Computed values

Task: estimate the r2SCAN+rVV10 result for a single Zn adatom on 1 ML pseudomorphic Zn/Cu(100) (remark: not checked against measurements; the added element's arrangement is assumed).
Answer: hopping diffusion barrier in the easiest direction 0.254 eV and barrier for exchange with a surface atom 0.108 eV

Q: What does B2GP-PLYP-D3(BJ)//ωB97X-D3(BJ) give for gaseous ReF4 (name: rhenium tetrafluoride) (remark: not checked against measurements; a ground state's spin is unsure)?
A: The adiabatic electron affinity is 3.08 eV and the anion vertical detachment energy is 3.22 eV.

Q: What does HISS give for a Cr substitutional on Ga (Cr_Ga) in monoclinic Ga₂O₃ (on the Ga site with 6 O neighbours at a mean 2.00 Å, net spin 2 μB at charge +1 and 3 μB at charge 0) (remark: the host also self-traps holes; such barriers missed their lab check, and real ones can be far lower)?
A: The classical capture barrier from the configuration-coordinate curves (hole capture at charge 0) is 0.03 eV and the Marcus capture barrier (hole capture at charge 0) is 0.02 eV.

Task: estimate the PBEsol on rescaled r2SCAN geometries (VASP) result for Sn substituting for As at the (111) coherent twin boundary in BAs [F-43m, cubic] (a rotation twin, charge -1) (remark: not checked against measurements; uncertain by about 0.005 eV from the potential step across the fault).
Answer: segregation energy (on the site nearest the fault plane, negative if bound, from the side of the polar fault on which the guest's energy is lower) -0.083 eV

Task: estimate the HSE06 on r2SCAN geometries result for a Zn atom (bonded to 3 O at 1.84 to 2.00 Å) in a-InGaZnO₄ at a low density of 4.75 g/cm³ (defect-free, quenched sample 7) (remark: such values missed their lab check; a learned potential made the glass).
Answer: quadrupole coupling C_Q of ⁶⁷Zn 50.8 MHz

Task: estimate the r2SCAN+rVV10 result for an inhibitor layer of (dimethylamino)trimethylsilane (bound by SiMe3(NMe2) + F* → C2H6N* + SiC3H9F) on amorphous HfO₂ with 6.7 × 10¹⁴ F atoms/cm² (1.19 nm² cell) (remark: this method missed its lab check on layers' densities and losses; one patch of a glass that a learned potential made; the slab has a lower form; this layer may not form).
Answer: reaction energy per added molecule (from 0 to 0.8 per nm²) -0.38 eV and reaction energy per added molecule (from 0.8 to 1.7 per nm²) -0.11 eV

Q: What does rev-vdW-DF2//r2SCAN+rVV10 give for MoCl5 adsorbed on a full inhibitor layer of trimethoxy(propyl)silane (bound by Si(nPr)(OMe)3 + H* → SiC5H13O2* + CH4O; 2.0 per nm²), less one molecule per cell, on a-TiO₂ with an OH site density of 4.1 sites/nm² (1.46 nm² cell) (remark: not checked against measurements; one patch of a glass that a learned potential made)?
A: The molecular adsorption energy (negative if bound) is -1.32 eV.

Q: What does DFT-HSE06 give for S substitutional at the Se site of freestanding single-layer 1T-SnSe₂?
A: The most stable charge with Fermi level in mid gap is 0.00 e and the only stable charge is 0.00 e.

Task: estimate the DFT-r2SCAN result for Cu substituting for Zr at the I2 intrinsic stacking fault on (0001) in Zr [P6₃/mmc, hexagonal] (remark: this method missed its lab check).
Answer: change in the fault energy per 1% of sites (estimated for a dilute random solution) -7.2 mJ/m²

Q: What does transition-state theory on rev-vdW-DF2//r2SCAN+rVV10 give for (ethylcyclopentadienyl)(pyrrolyl)ruthenium adsorbed on amorphous Al2O3 with 7.2 OH per nm² (1.11 nm² cell, gas at 10 Pa) (remark: not checked against measurements; one patch of a glass that a learned potential made; the slab has a lower form)?
A: The log10 of the equilibrium fractional coverage by the intact molecule, ignoring reactions (250 °C) is 0.0.

Q: What does ωB97X-D3(BJ) give for gaseous InCl(OH)⁺ (singlet, cation of: chloro(hydroxo)indium)?
A: The zero-point energy is 0.380 eV.

Task: estimate the RPBE//r2SCAN+rVV10 result for the etch step ClF3(g) → ClF2 (on 1 O) + F (on 1 Mo) (ClF3 breaking its Cl-F bond) on clean α-MoO₃(010) surface (1.29 nm² cell) (remark: not checked against measurements; the slab may be too thin).
Answer: activation barrier (from the adsorbed state) 0.55 eV, transition-state energy (relative to the separated reactants) 0.86 eV, reverse barrier 0.02 eV and overall barrier (largest rise from any state to a later one) 0.86 eV